Computed values

When interstitial Ga in HfZrO4 [Pc] (an ordered alloy, in the lowest form on its migration path) is calculated with r²SCAN (remark: a rival form or path lies close; not checked against measurements), the minimum principal component of the elastic dipole tensor, charge state +3, Fermi level at the valence band maximum (positive for expansion) is 14.7 eV, the median eigenvalue of Pij for q = +3 and EF = Ev (positive = lattice expansion) is 19.4 eV and the highest principal component of the elastic dipole tensor, P_max (charge state +3, Fermi level at the valence band maximum, positive for expansion of the host) is 39.8 eV. When the surface reaction MoO(OH)(ads) + H(ads) → MoO(ads) + H2O(ads) on Mo(111) is calculated with harmonic transition-state theory on RPBE//rev-vdW-DF2 (remark: the saddle is only one stage's, and another may be higher; DFT didn't follow the whole path), the log10 of the forward rate coefficient in s⁻¹ per surface site at 200 °C, for unit coverages of the reactants is -7.9, the log10 of the forward rate coefficient in s⁻¹ per surface site at 300 °C, for unit coverages of the reactants is -4.2, the log10 of the forward rate coefficient in s⁻¹ per surface site at 400 °C, for unit coverages of the reactants is -1.6 and the common logarithm of the rate constant of the back reaction in s⁻¹ per site, at 300 °C and unit coverages is 5.8. We ran RPBE + transition-state theory with a kT/h prefactor on a regular Si-O bond near the interface of amorphous La2O3 on amorphous SiO2 (2.7 Å into the amorphous SiO2 from interface 1, total charge 0, reaction: Si-O + a free H atom → Si• + H-O) (remark: one path at one site in one model; an end point may not be fully relaxed; may include a change elsewhere in the stack; more than one step, with one saddle converged; no saddle lies above both ends; not checked against measurements) and found that its log10 of the reverse-reaction rate per second with zero-point vibrational energy correction, 125 °C is 8.2 and its log10 of the reverse-reaction rate per second with zero-point vibrational energy correction, 400 °C is 10.4. We ran r²SCAN ΔSCF on r²SCAN+rVV10 geometries on a P atom (in a molecule with no bond to the surface; bonded to 3 O and C) of intact adsorbed BuPO3H2 on amorphous SiO2 with 4.1 Si-CH3 per nm² (coverage 0.69 per nm²) (remark: not checked against measurements; one small patch, and a learned potential made the glass) and found that its core-level P 2p3/2 binding-energy shift (relative to P bonded to 3 O and C in gaseous BuPO3H2) is -1.28 eV, its initial-state part of the P 2p3/2 shift (relative to P bonded to 3 O and C in gaseous BuPO3H2) is -0.43 eV and its final-state (screening) part of the P 2p3/2 shift (relative to P bonded to 3 O and C in gaseous BuPO3H2) is -0.85 eV. We ran r²SCAN + T-matrix and Boltzmann transport on an interstitial boron atom in β-trisilicon tetranitride [P63/m] (+1 charge state, excluding phonon scattering by free carriers, isotropic average) (remark: this method missed its lab check on dopants that give free carriers; the defect's scattering is probably a little low; this method makes the pure crystal's conductivity far too high; a defect's relative effect may be much too large) and found that its critical defect concentration for a 10% drop in κL at 300 K is 8.1e+18 per cm³ and its critical defect concentration for a 50% drop in κL at 300 K is 1.2e+20 per cm³. We ran CCSD(T)//ωB97X-D3(BJ) on the appearance of Cl⁺ from gaseous NFCl under electron impact (co-products: NF + 2 e⁻) (remark: not checked against measurements) and found that its thermodynamic threshold (T = 0 K) is 14.84 eV. We ran LAK on r²SCAN geometries on an In atom (bonded to 5 O; 3.88 Å from the defect) at an O vacancy holding two H (charge +2; as one H on metal and a hydroxyl; the missing O was bonded to 2 In, 1 Ga and 1 Zn; nearest metals Ga at 1.7 Å, In at 2.2 Å, Zn at 2.6 Å, In at 2.7 Å and Ga at 3.7 Å) in amorphous In-Ga-Zn oxide (In:Ga:Zn = 1:3:2) (remark: such values missed their lab check, which had only other elements; a learned potential made the glass) and found that its quadrupole coupling constant C_Q of ¹¹⁵In is -251 MHz. When a carbon substitutional on zinc in wurtzite zinc(II) oxide (off-centre C configuration, q = +2, n_def = 1 × 10^20 cm^-3, phonon–electron scattering omitted) is calculated with PBEsol (partly with r²SCAN force constants) + T-matrix and Boltzmann transport (remark: the same calculation in r2SCAN missed its lab check on dopants that give free carriers; the defect's scattering is probably a little low; the longest shear waves are probably too slow; rough, as an atom is too loosely held to be harmonic), the mean defect-induced phonon scattering rate at 0.5 THz is 0.47 ns⁻¹ and the mean defect-induced phonon scattering rate at 1 THz is 19 ns⁻¹. When the reaction Hf(NMe2)4 → C8H23HfN4* + H* (by C-H scission; Hf(NMe2)4 = tetrakis(dimethylamido)hafnium) at a full inhibitor layer of (diethylamino)trimethylsilane (bound by SiMe3(NEt2) → SiC7H18N* + ½ H2; 2.0 per nm²), less one molecule per cell, on clean (110) surface of tungsten (surface cell area 1.48 nm², p = 10 Pa) is calculated with transition-state theory on optB88-vdW//r²SCAN+rVV10 (remark: not checked against measurements; an unconfirmed saddle; with estimated vibrations), the log10 of the site-normalised net rate (s⁻¹) at 150 °C, parallel reactions not considered is 4.1, the log10 of the site-normalised net rate (s⁻¹) at 250 °C, parallel reactions not considered is 4.1 and the log10 of the site-normalised net rate (s⁻¹) at 350 °C, parallel reactions not considered is 4.0. We ran scalar-relativistic ωB97M-V on the F + Cr system (two neutral atoms in free space) (lowest electronic state found, head-on collision, vs. center-of-mass energy) (remark: not checked against measurements) and found that its internuclear separation at closest approach for E = 1000 eV is 0.3869 Å and its internuclear separation at closest approach for E = 3000 eV is 0.2396 Å. We ran r²SCAN+rVV10 on ZrO2, tetragonal, S.G. P42/nmc, cation sites 12.5% Y and 12.5% Nb (stress-free, Zr24Y4Nb4O64 SQS supercell, one configuration) (remark: not checked against measurements) and found that its Hill bulk modulus, BH is 192 GPa and its modulus of rigidity (Hill average) is 63 GPa. When nitrogen on the oxygen site in sinoite (disilicon dinitride oxide) (charge 0, spin 1/2, about Cs symmetry, nucleus: N with 2 Si at 1.70 Å, part of the defect and with the most spin) is calculated with HSE, the ¹⁴N principal hyperfine coupling constant (smallest in magnitude) is -11.4 MHz, the intermediate-magnitude principal value of the ¹⁴N hyperfine tensor is -12.7 MHz, the ¹⁴N hyperfine A-tensor eigenvalue with the largest absolute value is 102 MHz and the core-polarization correction to the ¹⁴N Fermi-contact hyperfine coupling is -37.5 MHz.